[HSE06-D3(BJ) on r2SCAN+rVV10 geometries] one He atom on free-standing monolayer 1H-WS2 with a vacancy of one W and three of its S neighbours (cut from the upper face), in its physisorption well on the upper side (remark: the defect has reconstructed, with an atom moved to another site): theoretical band gap at Γ for a periodic sheet of 77 atoms = 1.38 eV
[r2SCAN meta-GGA] amorphous In-Ga-Zn oxide (In:Ga:Zn = 4:1:1), O atom (bonded to 2 In and 1 Ga; 3.28 Å from the defect) at interstitial H (charge -1; as a hydroxyl; nearest metals Zn at 2.4 Å, In at 2.6 Å, In at 2.7 Å, In at 3.0 Å and In at 3.3 Å) (remark: such values missed their lab check; a learned potential made the glass; metals trap two of the electrons, and in HSE06 such forms are almost never as stable as charge +1; includes a lasting rearrangement of the glass): ¹⁷O quadrupolar coupling constant C_Q = 4.93 MHz, EFG asymmetry parameter η = 0.04
[rev-vdW-DF2 + harmonic transition-state theory] O diffusion into the Rh(111) surface, O overlayer of areal density 14.2 nm⁻² (8 atoms per cell), most weakly held atom penetrating from its optimal site on the surface to its optimal site no more than 2.15 Å beneath it, remainder left adsorbed (remark: not checked against measurements; the saddle leads to a state with a displaced host atom): common logarithm of the first-order rate constant (s⁻¹) at 200 °C = -13.1, common logarithm of the first-order rate constant (s⁻¹) at 300 °C = -8.5, common logarithm of the first-order rate constant (s⁻¹) at 400 °C = -5.2
[HSE06-D3(BJ)//r2SCAN+rVV10] amorphous AlOF, ligand transfer F* + SiBr4 → Br* + SiFBr3, which hands Br to a top Al atom (originally bonded to 4 F and 2 O), 1.39 nm² cell (remark: r2SCAN+rVV10 missed its lab check on barriers; a lower path may exist; includes a rearrangement after desorption; one site of one small amorphous model; the barrier may be largely the molecule's release from another site; the starting site has a lower form): largest cumulative energy rise from any state to a later one on the reaction and desorption pathway = 1.42 eV
[r2SCAN+rVV10//rev-vdW-DF2] reaction of adsorbed Co(tmeda)Cl2 with adsorbed SiCl3 to give adsorbed Co(tmeda)Cl and adsorbed SiCl4 on Si-terminated CoSi2(111), tmeda: tetramethylethylenediamine (remark: this method puts whole depositions too far uphill): reaction energy with each species adsorbed separately = 0.92 eV
[rev-vdW-DF2//r2SCAN+rVV10] monolayer-H-terminated 4H-SiC(000-1), one H per surface C atom, after adsorbing 1.0 HF per nm², 0.98 nm² surface cell (remark: a rebuilt layer, which a real surface needn't reach; on the hexagonally stacked one of this polytype's two terraces; r2SCAN+rVV10 missed its lab check on level shifts): change in vacuum level on surface modification, aligned to the potential in the slab interior = 0.51 eV
[r2SCAN+rVV10] antipolar orthorhombic (Pbca) Hf0.25Zr0.75O2 with Ti on 3.12% of the cation sites, stress-free, one quasi-random Zr24Hf7TiO64 cell: effective number of nearest neighbors of O = 3.4, average bond length lav of O = 2.139 Å
[DD-RSH-CAM] 2H-MoTe2 [P63/mmc], Sc on Mo's site (remark: less sure for a partly filled d or f shell; this method missed its lab check): acceptor ionization energy (0/-) = 0.39 eV, (0/-) thermodynamic transition level below the conduction band edge = 0.75 eV, (-/2-) thermodynamic transition level above the valence band edge = 0.72 eV, (-/2-) thermodynamic transition level below the conduction band edge = 0.42 eV
[r2SCAN+rVV10] single Ta adatom at a triangular-microfacet step edge (B step) on the (0001) face of Mg (remark: this method missed its lab check on barriers): upper-terrace diffusion barrier (hopping) = 0.060 eV
[harmonic transition-state theory on rev-vdW-DF2] CH3OH(a) → CH3(a) + OH(a) on Mo(110) precovered with 2.7 × 10¹⁴ CH2CHCH2/cm², surface cell area 1.12 nm² (remark: this method missed its lab check on clean surfaces' barriers; only an estimate, as no saddle converged): lg(k_fwd/s⁻¹) at 200 °C = 5.8, lg(k_fwd/s⁻¹) at 300 °C = 7.3, lg(k_fwd/s⁻¹) at 400 °C = 8.4, log10 of the reverse rate constant in s⁻¹ at 300 °C, per site at unit coverages = -8.3
[PBE0-D3(BJ)/SMD//B3LYP-D4] Si–N bond cleavage by water, assisted by acetic acid, in the aqueous phase for the silicon nitride cluster SiF3–N(SiH3)2, extra explicit waters: 3, etchant: 1 M, mechanism: associative (remark: this method missed its lab check; ωB97M-V's Si-N barriers are far below those from measured etch rates): Gibbs free energy barrier at 25 °C (largest rise from the reactants or any preceding minimum) = 41.6 kJ mol⁻¹, base-10 logarithm of the per-bond Eyring rate in s⁻¹ at 25 °C and an etchant concentration of 1 mol L⁻¹ = 5.5
[PW6B95-D3(BJ)//ωB97X-D3(BJ)] insertion SiHCl3(g) + GeH2(g) → GeH3SiCl3(g) (remark: the same calculation in ωB97M-V missed its lab check on activation energies; a lower saddle may exist): enthalpy of activation at 298 K (singlet pathway, from separated reactants) = -18.4 kJ mol⁻¹
[HSE06 on r2SCAN+rVV10 geometries] Zn-Zr co-doped wurtzite AlN with 16.7% Zn and 16.7% Zr on the cation sites, (0001)-oriented film at -1% epitaxial strain, biaxial, one Al32Zn8Zr8N48 special quasirandom structure, uniform switching through the hexagonal layered (h-BN-type) phase: theoretical band gap (at the transition state) = 2.02 eV
[binary-encounter-Bethe (BEB) theory on Hartree-Fock orbitals with an ωB97M-V threshold] gaseous BCl2(O2CH), name: dichloro(formato)borane (remark: not checked against measurements): σ_ion (total, electron impact, 12 eV) = 0.0410 Å²
[ωB97X-D3(BJ)] ligand redistribution WH2(O)Cl2(g) + BH3(g) → WH3(O)Cl(g) + BH2Cl(g): new W–H bond length in the first product = 1.69 Å, Mayer bond order of the new W-H bond in the first product = 0.95, net atomic charge of W in the first product by Hirshfeld partitioning = 0.56 e
[r2SCAN meta-GGA] tetragonal N3Nb4 [I4/mmm, #139], vacancy-assisted Sn migration, on the Nb sublattice, in a pair with one Nb vacancy (remark: not checked against measurements; the host rearranges differently round the pair and the lone vacancy): binding energy of the solute–vacancy pair (positive values mean binding) = 0.55 eV
[r2SCAN-D4//ωB97X-D3(BJ)] gas-phase adduct of NbCl5 with CH3SH preceding protonolysis to Nb(CH3S)Cl4 and HCl, spin-zero state (remark: not checked against measurements): enthalpy at 298 K with respect to the infinitely separated reactants = -64.6 kJ mol⁻¹
[rev-vdW-DF2] bare Pt(111) surface, band of the Mo-O stretch of O bonded to Mo (one mode per cell) at the reacting site after the step MoO2Cl2 → MoOCl2* + O*, cell area 1.1 nm² (remark: not checked against measurements; the product may have lower forms): integrated IR absorption intensity per cell, polarised along the surface normal = 18 km/mol
[r2SCAN-D4/SMD//B3LYP-D4] HF-mediated Si–N bond cleavage in the Si(NH2)3-NH2 cluster model of SiN_x in water, extra explicit waters: 2, etchant: 1 M, mechanism: associative (remark: this method missed its lab check; ωB97M-V's Si-N barriers are far below those from measured etch rates): Gibbs free energy barrier at 25 °C (largest rise from the reactants or any preceding minimum) = 17.7 kJ mol⁻¹, base-10 logarithm of the per-bond Eyring rate in s⁻¹ at 25 °C and an etchant concentration of 1 mol L⁻¹ = 9.7
[DFT (PBEsol)] (110)-oriented BaTiO3/BaZrO3 perovskite superlattice, 3 and 1 cation planes in turn, stress-free, space group Pmm2 (remark: not checked against measurements): softest optical mode frequency at Γ (40 atoms per cell, LO-TO splitting not included) = 81 cm-1, highest optical phonon frequency at q = 0 (40-atom cell, no non-analytical correction) = 798 cm-1
[harmonic transition-state theory on rev-vdW-DF2] dissociation of adsorbed CH3CH2OH into adsorbed CH3CH2O and H on O-precovered Ru(0001) (9.8 O atoms per nm²), surface cell area 1.02 nm² (remark: this method missed its lab check on clean surfaces' barriers): lg(k_fwd/s⁻¹) at 200 °C = 2.5, lg(k_fwd/s⁻¹) at 300 °C = 4.4, lg(k_fwd/s⁻¹) at 400 °C = 5.7, log10 of the reverse rate constant in s⁻¹ at 300 °C, per site at unit coverages = 7.0
[HSE06 on r2SCAN geometries] a-GaZnO (Ga:Zn = 1:1), Ga atom (bonded to 4 O; 3.78 Å from the defect) at an O vacancy holding two H (charge 0; as two H on metals; the missing O was bonded to 2 Ga and 1 Zn; nearest metals Ga at 1.8 Å, Ga at 2.1 Å, Zn at 2.1 Å, Ga at 3.5 Å and Zn at 3.7 Å) (remark: such values missed their lab check; a learned potential made the glass): nuclear quadrupole coupling constant C_Q of ⁷¹Ga = -21.6 MHz
[r2SCAN meta-GGA] bromellite (BeO), substitutional Nb on the Be site (Nb_Be): nearest-neighbor Nb-O distance (charge state -1) = 2.03 Å, off-center distance of the Nb dopant, charge state -1 = 0.45 Å, nearest-neighbor Nb-O distance (charge state -2) = 2.02 Å, off-center distance of the Nb dopant, charge state -2 = 0.60 Å, nearest-neighbor Nb-O distance (charge state -3) = 2.03 Å, off-center distance of the Nb dopant, charge state -3 = 0.62 Å
[optB88-vdW//rev-vdW-DF2] SiH2Cl2 adsorbed on Si-terminated PtSi(011) (axes b < a < c) precovered with 3.8 CH3 per nm², 1.58 nm² cell (remark: the same calculation in rev-vdW-DF2 missed its lab check on clean surfaces): surface binding energy of the adsorbate, Eb (negative if bound) = -0.53 eV, change in adsorption energy relative to the clean surface (positive = weaker binding) = -0.07 eV